solid Dy(iPr-guan)3, molecular crystal, SG P-1, 2 f.u./primitive cell
functional: r2SCAN-D4//rev-vdW-DF2
remark: the same calculation in rev-vdW-DF2 missed its lab check on differences between like compounds
E_sub (no ZPE or thermal corrections): 132.3 kJ/mol
ΔH_sub(298 K): 129.0 kJ/mol
D4 London dispersion contribution to the sublimation energy (no vibrations): 100.4 kJ/mol

ZnCl2(s) → ZnCl2(g), layered crystal, P42/nmc, 2 formula units in the primitive cell
functional: r2SCAN+rVV10//rev-vdW-DF2
remark: the same calculation in rev-vdW-DF2 missed its lab check on differences between like compounds
E_sub (no ZPE or thermal corrections): 157.3 kJ/mol
ΔH_sub(298 K): 153.8 kJ/mol

sublimation 1/3 Sn3(Me)6S3(s) → SnC2H6S(g), molecular crystal, SG P21/c, 8 f.u./primitive cell
functional: r2SCAN-D4//rev-vdW-DF2
remark: the same calculation in rev-vdW-DF2 missed its lab check on differences between like compounds
E_sub (no ZPE or thermal corrections): 216.6 kJ/mol
molar enthalpy of sublimation at T = 298 K, taken as the electronic sublimation energy minus 2RT: 211.7 kJ/mol

solid Cu(C8H13N2)2 (C8H13N2 has SMILES CN=C(C)C=C1CCC[N-]1), molecular crystal, space group Pbca, 8 formula units per primitive cell, an ordered model of a disordered crystal
functional: PBE0-D4//rev-vdW-DF2
remark: the same calculation in rev-vdW-DF2 missed its lab check on differences between like compounds
E_sub (no ZPE or thermal corrections): 127.8 kJ/mol
molar enthalpy of sublimation at T = 298 K, taken as the electronic sublimation energy minus 2RT: 122.9 kJ/mol
D4 London dispersion contribution to the sublimation energy (no vibrations): 140.6 kJ/mol

solid Y(iPr-guan)3, molecular crystal, SG P-1, 2 f.u./primitive cell
functional: r2SCAN-D4//rev-vdW-DF2
remark: the same calculation in rev-vdW-DF2 missed its lab check on differences between like compounds
E_sub (no ZPE or thermal corrections): 132.1 kJ/mol
ΔH_sub(298 K): 128.7 kJ/mol
D4 London dispersion contribution to the sublimation energy (no vibrations): 100.1 kJ/mol

sublimation Ga2(NHtBu)2Cl4(s) → Ga2(NHtBu)2Cl4(g), molecular crystal, SG P21/c, 2 f.u./primitive cell
functional: PBE0-D4//rev-vdW-DF2
remark: the same calculation in rev-vdW-DF2 missed its lab check on differences between like compounds
E_sub (no ZPE or thermal corrections): 116.7 kJ/mol
ΔH_sub(298 K): 112.8 kJ/mol
D4 London dispersion contribution to the sublimation energy (no vibrations): 116.8 kJ/mol

solid W(C10H9)(allyl)(CO)2 (C10H9 has SMILES Cc1cc2cccc[c-]2c1), P21/c molecular solid, 4 f.u. in each primitive cell, hypothetical packing borrowed from the analogous molybdenum compound
functional: r2SCAN-D4//rev-vdW-DF2
remark: the same calculation in rev-vdW-DF2 missed its lab check on differences between like compounds
E_sub (no ZPE or thermal corrections): 107.4 kJ/mol
molar enthalpy of sublimation at T = 298 K, taken as the electronic sublimation energy minus 2RT: 102.4 kJ/mol
D4 London dispersion contribution to the sublimation energy (no vibrations): 66.3 kJ/mol

solid Sr(C9H10BN6)2 (C9H10BN6 has SMILES c1cnn([BH-](n2cccn2)n2cccn2)c1), molecular crystal, SG P21/c, 4 f.u./primitive cell
functional: r2SCAN+rVV10//rev-vdW-DF2
remark: the same calculation in rev-vdW-DF2 missed its lab check on differences between like compounds
E_sub (no ZPE or thermal corrections): 170.8 kJ/mol
molar enthalpy of sublimation at T = 298 K, taken as the electronic sublimation energy minus 2RT: 165.9 kJ/mol

solid Zn(tmeda)(C3F5O2)(Et) (C3F5O2 has SMILES O=C([O-])C(F)(F)C(F)(F)F), molecular crystal, SG P21/c, 4 f.u./primitive cell
functional: rev-vdW-DF2
remark: this method missed its lab check on differences between like compounds; this functional's sublimation energies depend on the pseudopotentials
E_sub (no ZPE or thermal corrections): 127.5 kJ/mol
molar enthalpy of sublimation at T = 298 K, taken as the electronic sublimation energy minus 2RT: 122.6 kJ/mol
E(unrelaxed isolated molecule) − E(crystal per molecule): 139.1 kJ/mol
single-molecule energy change on optimisation in vacuo from the solid-state geometry: -11.6 kJ/mol

the sublimation Ga2(tBu)4(C2H6NO)2(s) → Ga2(tBu)4(C2H6NO)2(g) (C2H6NO has SMILES CN(C)[O-]), molecular crystal, space group P-1, 2 formula units per primitive cell
functional: r2SCAN+rVV10//rev-vdW-DF2
remark: the same calculation in rev-vdW-DF2 missed its lab check on differences between like compounds
E_sub (no ZPE or thermal corrections): 153.8 kJ/mol
molar enthalpy of sublimation at T = 298 K, taken as the electronic sublimation energy minus 2RT: 148.9 kJ/mol

Re(CO)5Br(s), molecular crystal, space group Pnma, Z = 4
functional: PBE0-D4//rev-vdW-DF2
remark: the same calculation in rev-vdW-DF2 missed its lab check on differences between like compounds
E_sub (no ZPE or thermal corrections): 99.0 kJ/mol
ΔH_sub(298 K): 94.2 kJ/mol
D4 London dispersion contribution to the sublimation energy (no vibrations): 92.1 kJ/mol

solid Al(C6H15N)Br3 (C6H15N has SMILES CCN(CC)CC), molecular crystal, space group Pna21, 4 formula units per primitive cell, an ordered model of a disordered crystal
functional: r2SCAN-D4//rev-vdW-DF2
remark: the same calculation in rev-vdW-DF2 missed its lab check on differences between like compounds
E_sub (no ZPE or thermal corrections): 102.1 kJ/mol
molar enthalpy of sublimation at T = 298 K, taken as the electronic sublimation energy minus 2RT: 97.1 kJ/mol
D4 London dispersion contribution to the sublimation energy (no vibrations): 51.1 kJ/mol

solid Ni(hfac)2(thf)2, molecular crystal, SG P42/mnm, 2 f.u./primitive cell
functional: PBE0-D4//rev-vdW-DF2
remark: the same calculation in rev-vdW-DF2 missed its lab check on differences between like compounds
E_sub (no ZPE or thermal corrections): 92.5 kJ/mol
molar enthalpy of sublimation at T = 298 K, taken as the electronic sublimation energy minus 2RT: 87.5 kJ/mol
D4 London dispersion contribution to the sublimation energy (no vibrations): 126.2 kJ/mol

solid Al2(C12H22N2Si2)(Me)4 (C12H22N2Si2 has SMILES C[Si](C)(C)[N-]c1ccccc1[N-][Si](C)(C)C), molecular crystal, SG P2/c, 2 f.u./primitive cell
functional: r2SCAN+rVV10//rev-vdW-DF2
remark: the same calculation in rev-vdW-DF2 missed its lab check on differences between like compounds
E_sub (no ZPE or thermal corrections): 123.0 kJ/mol
molar enthalpy of sublimation at T = 298 K, taken as the electronic sublimation energy minus 2RT: 118.0 kJ/mol

solid Pt(C8H5F3NO)2 (C8H5F3NO has SMILES [O-]C(=Cc1ccccn1)C(F)(F)F), molecular crystal, SG P-1, 2 f.u./primitive cell
functional: r2SCAN+rVV10//rev-vdW-DF2
remark: the same calculation in rev-vdW-DF2 missed its lab check on differences between like compounds
E_sub (no ZPE or thermal corrections): 162.9 kJ/mol
molar enthalpy of sublimation at T = 298 K, taken as the electronic sublimation energy minus 2RT: 158.0 kJ/mol

solid In2(C10H22N2O2)(Me)4 (C10H22N2O2 has SMILES CC(C)(C)N([O-])CCN([O-])C(C)(C)C), C2/c molecular solid, 2 f.u. in each primitive cell, hypothetical packing borrowed from the analogous gallium compound
functional: r2SCAN-D4//rev-vdW-DF2
remark: the same calculation in rev-vdW-DF2 missed its lab check on differences between like compounds; the real compound may be bridged, and far less volatile
E_sub (no ZPE or thermal corrections): 109.1 kJ/mol
molar enthalpy of sublimation at T = 298 K, taken as the electronic sublimation energy minus 2RT: 104.1 kJ/mol
D4 London dispersion contribution to the sublimation energy (no vibrations): 71.3 kJ/mol

sublimation Hf2(C6H18N4Si)2(NMe2)4(s) → Hf2(C6H18N4Si)2(NMe2)4(g) (C6H18N4Si has SMILES CN(C)[Si]([N-2])(N(C)C)N(C)C), molecular crystal, SG P21/c, 2 f.u./primitive cell
functional: r2SCAN+rVV10//rev-vdW-DF2
remark: the same calculation in rev-vdW-DF2 missed its lab check on differences between like compounds
E_sub (no ZPE or thermal corrections): 201.9 kJ/mol
ΔH_sub(298 K): 198.4 kJ/mol

solid Co(C8H7F3NO2)2 (C8H7F3NO2 has SMILES Cc1nc(C=C([O-])C(F)(F)F)oc1C), molecular crystal, SG P21/c, 4 f.u./primitive cell
functional: r2SCAN-D4//rev-vdW-DF2
remark: the same calculation in rev-vdW-DF2 missed its lab check on differences between like compounds
E_sub (no ZPE or thermal corrections): 134.8 kJ/mol
molar enthalpy of sublimation at T = 298 K, taken as the electronic sublimation energy minus 2RT: 129.9 kJ/mol
D4 London dispersion contribution to the sublimation energy (no vibrations): 80.2 kJ/mol

solid Al(C9H19N)(C3HF6O)3 (C9H19N has SMILES CC1(C)CCCC(C)(C)N1, C3HF6O has SMILES [O-]C(C(F)(F)F)C(F)(F)F), P21/c molecular solid, 4 f.u. in each primitive cell, hypothetical packing borrowed from the analogous indium compound
functional: PBE0-D4//rev-vdW-DF2
remark: the same calculation in rev-vdW-DF2 missed its lab check on differences between like compounds
E_sub (no ZPE or thermal corrections): 108.2 kJ/mol
molar enthalpy of sublimation at T = 298 K, taken as the electronic sublimation energy minus 2RT: 103.2 kJ/mol
D4 London dispersion contribution to the sublimation energy (no vibrations): 110.6 kJ/mol

solid Au(C9H18N2)(hmds) (C9H18N2 has SMILES CC(C)N1[C-]=[N+](C(C)C)CC1), molecular crystal, SG C2/c, 2 f.u./primitive cell
functional: r2SCAN-D4//rev-vdW-DF2
remark: the same calculation in rev-vdW-DF2 missed its lab check on differences between like compounds
E_sub (no ZPE or thermal corrections): 135.1 kJ/mol
molar enthalpy of sublimation at T = 298 K, taken as the electronic sublimation energy minus 2RT: 130.1 kJ/mol
D4 London dispersion contribution to the sublimation energy (no vibrations): 85.6 kJ/mol

sublimation Cu2(C7H12N3)2(s) → Cu2(C7H12N3)2(g) (C7H12N3 has SMILES C1CN=C2[N-]CCCN2C1), molecular crystal, SG P21/c, 2 f.u./primitive cell
functional: rev-vdW-DF2
remark: this method missed its lab check on differences between like compounds; this functional's sublimation energies depend on the pseudopotentials
E_sub (no ZPE or thermal corrections): 170.2 kJ/mol
ΔH_sub(298 K): 168.0 kJ/mol
E(unrelaxed isolated molecule) − E(crystal per molecule): 174.1 kJ/mol
single-molecule energy change on optimisation in vacuo from the solid-state geometry: -3.9 kJ/mol

sublimation 1/2 Zn2(C6H12NS2)4(s) → ZnC12H24N2S4(g) (C6H12NS2 has SMILES CCN(C(=S)[S-])C(C)C), molecular crystal, SG P21/c, 2 f.u./primitive cell
functional: PBE0-D4//rev-vdW-DF2
remark: the same calculation in rev-vdW-DF2 missed its lab check on differences between like compounds
E_sub (no ZPE or thermal corrections): 150.4 kJ/mol
ΔH_sub(298 K): 147.8 kJ/mol

solid Zr(C14H20NSi2)(NMe2) (C14H20NSi2 has SMILES C[Si](C)([N-][Si](C)(C)[c-]1cccc1)[c-]1cccc1), molecular crystal, SG P21/c, 4 f.u./primitive cell
functional: rev-vdW-DF2
remark: this method missed its lab check on differences between like compounds; this functional's sublimation energies depend on the pseudopotentials
E_sub (no ZPE or thermal corrections): 120.6 kJ/mol
molar enthalpy of sublimation at T = 298 K, taken as the electronic sublimation energy minus 2RT: 115.6 kJ/mol
E(unrelaxed isolated molecule) − E(crystal per molecule): 123.1 kJ/mol
single-molecule energy change on optimisation in vacuo from the solid-state geometry: -2.5 kJ/mol

the sublimation 1/2 Al2(StBu)6(s) → AlC12H27S3(g), molecular crystal, space group P-1, 1 formula unit per primitive cell, an ordered model of a disordered crystal
functional: PBE0-D4//rev-vdW-DF2
remark: the same calculation in rev-vdW-DF2 missed its lab check on differences between like compounds
E_sub (no ZPE or thermal corrections): 162.4 kJ/mol
molar enthalpy of sublimation at T = 298 K, taken as the electronic sublimation energy minus 2RT: 157.5 kJ/mol

solid Ga2(C4H10N2O2)(Me)4 (C4H10N2O2 has SMILES CN([O-])CCN(C)[O-]), molecular crystal, space group Pbcn, 4 formula units per primitive cell
functional: r2SCAN-D4//rev-vdW-DF2
remark: the same calculation in rev-vdW-DF2 missed its lab check on differences between like compounds
E_sub (no ZPE or thermal corrections): 103.3 kJ/mol
molar enthalpy of sublimation at T = 298 K, taken as the electronic sublimation energy minus 2RT: 98.3 kJ/mol
D4 London dispersion contribution to the sublimation energy (no vibrations): 59.3 kJ/mol

solid Ru(tfac)2(CO)2, molecular crystal, sp. gr. P-1, Z_prim = 2, one ordered configuration of the disordered crystal
functional: rev-vdW-DF2
remark: this method missed its lab check on differences between like compounds; this functional's sublimation energies depend on the pseudopotentials
E_sub (no ZPE or thermal corrections): 104.9 kJ/mol
ΔH_sub(298 K): 99.8 kJ/mol
E(unrelaxed isolated molecule) − E(crystal per molecule): 109.3 kJ/mol
single-molecule energy change on optimisation in vacuo from the solid-state geometry: -4.3 kJ/mol

solid Ti(C5Me5)(C5H12NO)(Me)2 (C5H12NO has SMILES CN([O-])C(C)(C)C), molecular crystal, SG P21/c, 4 f.u./primitive cell
functional: r2SCAN+rVV10//rev-vdW-DF2
remark: the same calculation in rev-vdW-DF2 missed its lab check on differences between like compounds
E_sub (no ZPE or thermal corrections): 123.7 kJ/mol
molar enthalpy of sublimation at T = 298 K, taken as the electronic sublimation energy minus 2RT: 118.8 kJ/mol

solid Al(C8H20N3)H2 (C8H20N3 has SMILES CN(C)CC[N-]CCN(C)C), molecular crystal, space group Pbcn, 4 formula units per primitive cell
functional: r2SCAN+rVV10//rev-vdW-DF2
remark: the same calculation in rev-vdW-DF2 missed its lab check on differences between like compounds
E_sub (no ZPE or thermal corrections): 92.8 kJ/mol
molar enthalpy of sublimation at T = 298 K, taken as the electronic sublimation energy minus 2RT: 87.9 kJ/mol

solid Zn(C10H23B2N2)2 (C10H23B2N2 has SMILES CB1[C-](C)B(C)N(C(C)C)N1C(C)C), molecular crystal, sp. gr. P-1, Z_prim = 3, one ordered configuration of the disordered crystal
functional: PBE0-D4//rev-vdW-DF2
remark: the same calculation in rev-vdW-DF2 missed its lab check on differences between like compounds
E_sub (no ZPE or thermal corrections): 116.2 kJ/mol
molar enthalpy of sublimation at T = 298 K, taken as the electronic sublimation energy minus 2RT: 111.2 kJ/mol
D4 London dispersion contribution to the sublimation energy (no vibrations): 140.7 kJ/mol

solid C13H36Si4 (SMILES C[Si](C)(C)C([Si](C)(C)C)([Si](C)(C)C)[Si](C)(C)C), molecules packed in space group P213, Z(primitive) = 4
functional: PBE0-D4//rev-vdW-DF2
remark: the same calculation in rev-vdW-DF2 missed its lab check on differences between like compounds
E_sub (no ZPE or thermal corrections): 92.5 kJ/mol
ΔH_sub(298 K): 87.8 kJ/mol
D4 London dispersion contribution to the sublimation energy (no vibrations): 105.3 kJ/mol

Be(BH4)2(s) → Be(BH4)2(g), structural motif: chains, space group: I41cd, formula units per primitive cell: 8
functional: rev-vdW-DF2
remark: this method missed its lab check on differences between like compounds; this functional's sublimation energies depend on the pseudopotentials
E_sub (no ZPE or thermal corrections): 82.2 kJ/mol
ΔH_sub(298 K): 75.9 kJ/mol

sublimation Al2(C7H10F6NO2)2(Me)4(s) → Al2(C7H10F6NO2)2(Me)4(g) (C7H10F6NO2 has SMILES COCCNCC([O-])(C(F)(F)F)C(F)(F)F), P21/c molecular solid, 2 f.u. in each primitive cell, hypothetical packing borrowed from the analogous indium compound
functional: r2SCAN-D4//rev-vdW-DF2
remark: the same calculation in rev-vdW-DF2 missed its lab check on differences between like compounds
E_sub (no ZPE or thermal corrections): 137.9 kJ/mol
ΔH_sub(298 K): 133.2 kJ/mol
D4 London dispersion contribution to the sublimation energy (no vibrations): 86.3 kJ/mol